{"compound": "VWN", "space_group": "Imma", "method": "PBEsol+DMFT", "largest lasting moment of a d shell in the paramagnet [μB]": 0.174, "largest instantaneous moment of a d shell [μB]": 1.804, "mass enhancement of the quasiparticles": 1.222}
{"compound": "tetragonal Co1 Fe1 Nb10", "space_group": "I4/mmm", "method": "PBEsol+DMFT", "largest lasting moment of a d shell in the paramagnet [μB]": 0.588, "largest instantaneous moment of a d shell [μB]": 1.933, "mass enhancement of the quasiparticles": 1.261}
{"compound": "orthorhombic V1 W1", "space_group": "Cmmm", "method": "PBEsol+DMFT", "largest lasting moment of a d shell in the paramagnet [μB]": 0.234, "largest instantaneous moment of a d shell [μB]": 1.842, "mass enhancement of the quasiparticles": 1.203}
{"compound": "NaCrTiS4", "space_group": "Cm", "system": "at 5 GPa", "method": "PBEsol+DMFT", "largest lasting moment of a d shell in the paramagnet [μB]": 2.989, "largest instantaneous moment of a d shell [μB]": 3.232}
{"compound": "rhombohedral As2 Pd1 Pt2", "space_group": "R-3m", "system": "with the lattice vectors of PdPt2Sb2", "method": "PBEsol+DMFT", "largest lasting moment of a d shell in the paramagnet [μB]": 0.024, "largest instantaneous moment of a d shell [μB]": 0.763, "mass enhancement of the quasiparticles": 1.018}
{"compound": "hexagonal niobium trialuminide", "space_group": "P63/mmc", "method": "PBEsol+DMFT", "largest lasting moment of a d shell in the paramagnet [μB]": 0.152, "largest instantaneous moment of a d shell [μB]": 1.744, "mass enhancement of the quasiparticles": 1.092}
{"compound": "trigonal K1 Rh1 Se2", "space_group": "P-3m1", "method": "PBEsol+DMFT", "largest lasting moment of a d shell in the paramagnet [μB]": 0.024, "largest instantaneous moment of a d shell [μB]": 1.165}
{"compound": "monoclinic Al3 Rh1", "space_group": "C2/c", "method": "PBEsol+DMFT", "largest lasting moment of a d shell in the paramagnet [μB]": 0.045, "largest instantaneous moment of a d shell [μB]": 1.127, "mass enhancement of the quasiparticles": 1.027}
{"compound": "cubic K1 Li3 S4 Ti1", "space_group": "P-43m", "method": "PBEsol+DMFT", "largest lasting moment of a d shell in the paramagnet [μB]": 0.000, "largest instantaneous moment of a d shell [μB]": 1.495}
{"compound": "orthorhombic Hf1 Rh1", "space_group": "Pmma", "method": "PBEsol+DMFT", "largest lasting moment of a d shell in the paramagnet [μB]": 0.052, "largest instantaneous moment of a d shell [μB]": 1.231, "mass enhancement of the quasiparticles": 1.049}
{"compound": "tetragonal Co5 Nb1 Ti4", "space_group": "P4/mmm", "system": "pressurized to 1.5 GPa", "method": "PBEsol+DMFT", "largest lasting moment of a d shell in the paramagnet [μB]": 0.613, "largest instantaneous moment of a d shell [μB]": 1.764, "mass enhancement of the quasiparticles": 1.744}
{"compound": "rhombohedral Ga1 N1 Ti2", "space_group": "R-3m", "method": "PBEsol+DMFT", "largest lasting moment of a d shell in the paramagnet [μB]": 0.101, "largest instantaneous moment of a d shell [μB]": 1.549, "mass enhancement of the quasiparticles": 1.195}
{"compound": "tetragonal Mo1 Ta4 W1", "space_group": "P4/mmm", "method": "PBEsol+DMFT", "largest lasting moment of a d shell in the paramagnet [μB]": 0.092, "largest instantaneous moment of a d shell [μB]": 1.711, "mass enhancement of the quasiparticles": 1.021}
{"compound": "HfVI6", "space_group": "C2/m", "system": "-0.75% biaxial strain in the (0001) plane", "method": "PBEsol+DMFT", "largest lasting moment of a d shell in the paramagnet [μB]": 2.993, "largest instantaneous moment of a d shell [μB]": 3.133}
{"compound": "SrCr2C2", "space_group": "I4/mmm", "system": "-0.5% biaxial strain in the (001) plane", "method": "PBEsol+DMFT", "largest lasting moment of a d shell in the paramagnet [μB]": 0.556, "largest instantaneous moment of a d shell [μB]": 1.957, "mass enhancement of the quasiparticles": 1.487}
{"compound": "L12 FeCu3", "space_group": "Pm-3m", "method": "PBEsol+DMFT", "remark": "not the ground state", "largest lasting moment of a d shell in the paramagnet [μB]": 2.518, "largest instantaneous moment of a d shell [μB]": 2.678}
{"compound": "trigonal Ga1 Ge2 Ni9", "space_group": "P-3m1", "method": "PBEsol+DMFT", "largest lasting moment of a d shell in the paramagnet [μB]": 0.128, "largest instantaneous moment of a d shell [μB]": 1.010, "mass enhancement of the quasiparticles": 1.608}
{"compound": "tetragonal C1 Co2 Ru1 Sc1", "space_group": "P4/mmm", "system": "(001) plane strained biaxially by -1%", "method": "PBEsol+DMFT", "largest lasting moment of a d shell in the paramagnet [μB]": 0.337, "largest instantaneous moment of a d shell [μB]": 1.484, "mass enhancement of the quasiparticles": 1.677}
{"compound": "monoclinic Fe1 Ni2 Te4", "space_group": "C2/m", "system": "pressurized to 10 GPa", "method": "PBEsol+DMFT", "largest lasting moment of a d shell in the paramagnet [μB]": 0.381, "largest instantaneous moment of a d shell [μB]": 1.667, "mass enhancement of the quasiparticles": 1.327}
{"compound": "cubic Hf1 Mo2 Nb1", "space_group": "Fm-3m", "method": "PBEsol+DMFT", "largest lasting moment of a d shell in the paramagnet [μB]": 0.160, "largest instantaneous moment of a d shell [μB]": 1.772, "mass enhancement of the quasiparticles": 1.109}
{"compound": "orthorhombic iron tetrafluoride", "space_group": "Cmmm", "system": "-0.75% [100] uniaxial strain", "method": "PBEsol+DMFT", "remark": "not the ground state", "largest lasting moment of a d shell in the paramagnet [μB]": 3.884, "largest instantaneous moment of a d shell [μB]": 3.979}
{"compound": "tetragonal Cu1 Hf1 Ni2", "space_group": "P4/mmm", "method": "PBEsol+DMFT", "largest lasting moment of a d shell in the paramagnet [μB]": 0.037, "largest instantaneous moment of a d shell [μB]": 1.016, "mass enhancement of the quasiparticles": 1.166}
{"compound": "trigonal C1 N2 Ti1 V2", "space_group": "P3m1", "system": "with the lattice vectors of TiW2CN2", "method": "PBEsol+DMFT", "largest lasting moment of a d shell in the paramagnet [μB]": 0.281, "largest instantaneous moment of a d shell [μB]": 1.764, "mass enhancement of the quasiparticles": 1.315}
{"compound": "rhombohedral P2 Sc1 Ti1", "space_group": "R-3m", "system": "pressurized to 20 GPa", "method": "PBEsol+DMFT", "largest lasting moment of a d shell in the paramagnet [μB]": 0.130, "largest instantaneous moment of a d shell [μB]": 1.582, "mass enhancement of the quasiparticles": 1.105}
{"compound": "rhombohedral Pd3 Te2", "space_group": "R32", "method": "PBEsol+DMFT", "largest lasting moment of a d shell in the paramagnet [μB]": 0.018, "largest instantaneous moment of a d shell [μB]": 0.736, "mass enhancement of the quasiparticles": 1.040}
{"compound": "hexagonal Nb2 P3", "space_group": "P-6m2", "method": "PBEsol+DMFT", "largest lasting moment of a d shell in the paramagnet [μB]": 0.120, "largest instantaneous moment of a d shell [μB]": 1.721, "mass enhancement of the quasiparticles": 1.095}
{"compound": "B20 nickel monosilicide", "space_group": "P213", "system": "-1.2% [111] uniaxial strain", "method": "PBEsol+DMFT", "largest lasting moment of a d shell in the paramagnet [μB]": 0.028, "largest instantaneous moment of a d shell [μB]": 0.962, "mass enhancement of the quasiparticles": 1.114}
{"compound": "tetragonal Co1 Hf4 Zn1", "space_group": "P4/mmm", "method": "PBEsol+DMFT", "largest lasting moment of a d shell in the paramagnet [μB]": 0.408, "largest instantaneous moment of a d shell [μB]": 1.470, "mass enhancement of the quasiparticles": 1.318}
{"compound": "hexagonal Ni1 Ru3", "space_group": "P-6m2", "method": "PBEsol+DMFT", "largest lasting moment of a d shell in the paramagnet [μB]": 0.158, "largest instantaneous moment of a d shell [μB]": 1.582, "mass enhancement of the quasiparticles": 1.367}
{"compound": "Z-phase TaCrN", "space_group": "P4/nmm", "method": "PBEsol+DMFT", "largest lasting moment of a d shell in the paramagnet [μB]": 0.062, "largest instantaneous moment of a d shell [μB]": 1.872, "mass enhancement of the quasiparticles": 1.196}
{"compound": "hexagonal C2 Nb1 Ta1", "space_group": "P-6m2", "method": "PBEsol+DMFT", "largest lasting moment of a d shell in the paramagnet [μB]": 0.057, "largest instantaneous moment of a d shell [μB]": 1.660, "mass enhancement of the quasiparticles": 1.033}
{"compound": "tetragonal Fe1 Rh4", "space_group": "I4/m", "method": "PBEsol+DMFT", "remark": "not the ground state", "largest lasting moment of a d shell in the paramagnet [μB]": 2.531, "largest instantaneous moment of a d shell [μB]": 2.811}